r²SCAN predicts that tetragonal Ni2Pt2Co3Fe3 in P4mm has a density of states N(E) averaged over approximately EF ± 0.2 eV of 0.564 states/eV per atom, a spin polarization near the Fermi level of -53.98 %, a Hill-averaged shear modulus GH of 91.75 GPa, a Young's modulus (Voigt–Reuss–Hill average) of 240.9 GPa, a C11 of 286.9 GPa and a C12 of 172.4 GPa.
r²SCAN gives the rhombohedral CeCsS2 (11-20) surface in R-3m (4.2 Å thick layer) a surface energy of 0.48 J m-2.
HSE06 predicts that the orthorhombic PdNbSi (110) surface in Pnma (4.9 Å thick layer) has a work function φ of 4.51 eV.
r²SCAN predicts that a Cd_{Ag} center (next to 8 Ca) in monoclinic Ag5IrCa6 in C2/m (1/15 substitution) has a substitutional energy of 0.07 eV.
GGA-PBEsol gives monoclinic Al4In4N2As3P3 in Cm a theoretical band-gap energy of 0.00 eV.
rVV10 gives a neutral V_{Pt} center (site 1 of 2) in trigonal Pt4HfSe10 in P-3m1 (45-atom cell, μi = μi(pure element)) an E_form of 3.01 eV.
TM predicts that a neutral Fe_{Pt} center in tetragonal NiPt2Fe9 in P4/mmm (48-site supercell) has a density of states N(E) averaged over approximately EF ± 0.4 eV of 0.986 states/eV per atom, a spin polarization near the Fermi level of -49.81 %, a total spin moment per cell of 104 μB and a highest spin magnetic moment among all atomic sites of 2.726 μB.
HSE06 predicts that a neutral Al_{Ti} center in tetragonal Al6TiSc in P4/mmm (64-site supercell) has a density of states N(E) averaged over approximately EF ± 0.4 eV of 0.323 states/eV per atom.
r²SCAN gives a neutral O_{i} center in triclinic Sn3Ag2GeTe6 in P-1 (36-site supercell) a density of states N(E) averaged over approximately EF ± 0.4 eV of 0.319 states/eV per atom.
BLYP gives a neutral Ge_{i} center in orthorhombic Ge2Si in C222_1 (Ge-rich case, periodic cell with 24 atoms) (remark: doubtful: it includes the strain energy of another functional's geometry) an E_form of 3.39 eV.
LDA predicts that the (110) surface of BeCdSe2 in I-42d (6.0 Å film) has an ionization potential (IP) of 6.10 eV.
HISS gives a C_{Ge} center (6-fold site) in titanite-type CaGe2O5 in C2/c (1/8 substitution) a theoretical max. energy gap near EF of 5.132 eV and a theoretical energy gap between occupied and unoccupied states of 5.132 eV.
r²SCAN predicts that the rhombohedral Ag3Sc2Mg2 (10-11) surface in R-3m (8.1 Å thick layer) has a surface energy of 1.14 J m-2.
CAM-B3LYP gives Bi substituting for Si in Mg2GeSiN4 in Pmn21 (1 in 4) (remark: doubtful) a theoretical max. energy gap near EF of 3.815 eV.
r²SCAN predicts that Sr2Pd4Zn3In in P-4m2 has a lattice parameter a of 4.344 Å and a c lattice constant of 10.84 Å.
r²SCAN gives the tetragonal CaRb2Cl2I2 (100) surface in I4/mmm (13.3 Å thick layer) a surface energy of 0.21 J m-2.
r²SCAN predicts that a neutral Nb vacancy in K3NbSe2Te2 in Fmm2 (32-atom cell) has a total spin moment per cell of 1 μB and a highest spin magnetic moment among all atomic sites of 0.235 μB.
TM predicts that the tetragonal Au2RhY (100) surface in I-4m2 (12.5 Å thick layer) has a work function φ of 3.88 eV.
HSE06 predicts that the hexagonal Al3RhNb2 (10-10) surface in P6_3/mmc (13.5 Å thick layer) (remark: doubtful: it includes the strain energy of another functional's geometry) has a surface energy of 1.97 J m-2.
LDA gives an atomically thin sheet of monoclinic SnGeS2Se2 in Cm (2 ML) (remark: doubtful) a conduction band minimum below the vacuum level of 5.44 eV.
Measurements on bulk LaZnPO (P4/nmm) find a band gap of 1.5 eV (approximate). N12-SX gives the (100) surface of LaZnPO in P4/nmm (10.0 Å film) a theoretical direct band gap of 1.968 eV.
r²SCAN gives orthorhombic Ga2NiCa in Cmcm a ΔHf of -0.53 eV atom⁻¹.
GGA-PBEsol gives the orthorhombic PdRb2O2 (010) surface in Immm (6.1 Å thick layer) a surface energy of 0.50 J m-2.
vdW-DF2 gives a neutral Ca_{Sn} center in tetragonal SnZnCa2 in P4/mmm (32-site supercell) a density of states N(E) averaged over approximately EF ± 0.4 eV of 0.477 states/eV per atom.